{"formula": "orthorhombic S1 Se2 Sn3", "sg": "Immm", "xc": "DFT (PBEsol)", "shear modulus (Hill average) [GPa]": 30.01, "Young's modulus (Hill average) [GPa]": 76.76, "Poisson's ratio (Hill average)": 0.279, "longitudinal speed of sound in a polycrystal [km/s]": 4.108, "transverse speed of sound in a polycrystal [km/s]": 2.274, "elastic Debye temperature [K]": 254.4}
{"formula": "hexagonal Fe3 In3 Sn1 Zr2", "sg": "P63/mcm", "xc": "DFT (PBE)", "formation energy [eV/atom]": 0.12}